With DFT-r2SCAN, we obtain for a Zn atom (bonded to 5 O; to 4 O without the defect; 3.70 Å from the defect) at an O vacancy (charge 0; the missing O was bonded to 1 Ga and 3 Zn; nearest metals Ga at 1.6 Å, Zn at 1.6 Å, Zn at 1.9 Å, Zn at 2.5 Å and Zn at 3.3 Å) in amorphous In-Ga-Zn-O (In:Ga:Zn = 1:3:6) (remark: not checked against measurements; a learned potential made the glass; with the core hole its sign may differ) an initial-state Zn 1s core-level shift (CLS) from the mean Zn binding energy in the defect-free film of -0.28 eV and a defect-induced initial-state shift in the Zn 1s binding energy of the same atom of -0.03 eV. With DFT-r2SCAN, we obtain for a Zn atom (bonded to 4 O; 3.90 Å from the defect) at interstitial H (charge +1; as a hydroxyl; nearest metals Ga at 2.6 Å, Zn at 2.7 Å, In at 2.7 Å, In at 3.0 Å and In at 3.0 Å) in a-InGaZnO4 (cooling rate 270 K/ps) (remark: not checked against measurements; a learned potential made the glass; includes a lasting rearrangement of the glass; without the cell's charged background, about 0.2 eV higher per unit of positive charge; with the core hole its sign may differ) an initial-state Zn 1s core-level shift (CLS) from the mean Zn binding energy in the defect-free film of -0.14 eV and a defect-induced initial-state shift in the Zn 1s binding energy of the same atom of -0.17 eV. Calculations on a Zn atom (bonded to 4 O; 3.61 Å from the defect) at interstitial H (charge -1; as a hydroxyl; nearest metals Zn at 2.3 Å, Zn at 2.4 Å, Zn at 2.4 Å, Zn at 2.5 Å and In at 2.8 Å) in non-crystalline In-Zn oxide of metal composition In:Zn = 1:5 with DFT-r2SCAN (remark: not checked against measurements; a learned potential made the glass; it may ionize in a larger cell; metals trap two of the electrons, and in HSE06 such forms are almost never as stable as charge +1; without the cell's charged background, about 0.2 eV higher per unit of positive charge; with the core hole its sign may differ) yield an initial-state Zn 1s core-level shift (CLS) from the mean Zn binding energy in the defect-free film of 0.58 eV and a defect-induced initial-state shift in the Zn 1s binding energy of the same atom of -0.02 eV. Calculations on a Zn atom (bonded to 4 O; 2.92 Å from the defect) at interstitial H (charge -1; as a hydroxyl; nearest metals Ga at 2.3 Å, Zn at 2.6 Å, Ga at 2.7 Å, Zn at 2.9 Å and Zn at 3.3 Å) in amorphous In-Ga-Zn oxide (In:Ga:Zn = 1:3:2) with DFT-r2SCAN (remark: not checked against measurements; a learned potential made the glass; metals trap two of the electrons, and in HSE06 such forms are almost never as stable as charge +1; without the cell's charged background, about 0.2 eV higher per unit of positive charge; with the core hole its sign may differ) yield an initial-state Zn 1s core-level shift (CLS) from the mean Zn binding energy in the defect-free film of 0.06 eV and a defect-induced initial-state shift in the Zn 1s binding energy of the same atom of 0.35 eV. With DFT-r2SCAN, we obtain for a Zn atom (bonded to 4 O; 2.43 Å from the defect) at interstitial H (charge -1; as a hydroxyl; nearest metals Zn at 2.4 Å, Zn at 2.5 Å, In at 2.7 Å, Zn at 2.8 Å and Zn at 3.3 Å) in amorphous In-Ga-Zn-O (In:Ga:Zn = 1:1:2) (remark: not checked against measurements; a learned potential made the glass; metals trap two of the electrons, and in HSE06 such forms are almost never as stable as charge +1; includes a lasting rearrangement of the glass; without the cell's charged background, about 0.2 eV higher per unit of positive charge; with the core hole its sign may differ) an initial-state Zn 1s core-level shift (CLS) from the mean Zn binding energy in the defect-free film of 0.12 eV and a defect-induced initial-state shift in the Zn 1s binding energy of the same atom of 0.22 eV. With DFT-r2SCAN, we obtain for a Zn atom (bonded to 4 O; 3.51 Å from the defect) at an O vacancy (charge 0; the missing O was bonded to 2 In and 2 Zn; nearest metals Zn at 1.6 Å, Zn at 1.7 Å, In at 1.9 Å, In at 2.6 Å and Ga at 3.4 Å) in amorphous In-Ga-Zn-O (In:Ga:Zn = 2:1:2) (remark: not checked against measurements; a learned potential made the glass; with the core hole its sign may differ) an initial-state Zn 1s core-level shift (CLS) from the mean Zn binding energy in the defect-free film of -0.16 eV and a defect-induced initial-state shift in the Zn 1s binding energy of the same atom of -0.12 eV. With DFT-r2SCAN, we obtain for a Zn atom (neighbours O at 1.94, 1.99 and 2.14 Å; H at 1.58 Å; nearest metal Zn at 2.77 Å; 1.58 Å from the defect) at an O vacancy holding one H (charge -1; as H on metal; the missing O was bonded to 2 In and 2 Zn; nearest metals Zn at 1.8 Å, In at 2.0 Å, Zn at 2.3 Å, In at 2.7 Å and In at 3.7 Å) in amorphous In-Ga-Zn-O (In:Ga:Zn = 5:1:6) (remark: not checked against measurements; a learned potential made the glass; it may ionize in a larger cell; metals trap two of the electrons, and in HSE06 such forms are almost never as stable as charge +1; without the cell's charged background, about 0.2 eV higher per unit of positive charge; with the core hole its sign may differ) an initial-state Zn 1s core-level shift (CLS) from the mean Zn binding energy in the defect-free film of 0.45 eV and a defect-induced initial-state shift in the Zn 1s binding energy of the same atom of 0.30 eV. With DFT-r2SCAN, we obtain for a Zn atom (bonded to 4 O; 2.68 Å from the defect) at interstitial H (charge -1; as H on metal; nearest metals In at 1.8 Å, Ga at 2.6 Å, Zn at 2.7 Å, Zn at 2.7 Å and In at 2.7 Å) in amorphous In-Ga-Zn-O (In:Ga:Zn = 2:1:1) (remark: not checked against measurements; a learned potential made the glass; usually not the lowest form at this charge; includes a lasting rearrangement of the glass; without the cell's charged background, about 0.2 eV higher per unit of positive charge; with the core hole its sign may differ) an initial-state Zn 1s core-level shift (CLS) from the mean Zn binding energy in the defect-free film of -0.26 eV and a defect-induced initial-state shift in the Zn 1s binding energy of the same atom of -0.13 eV.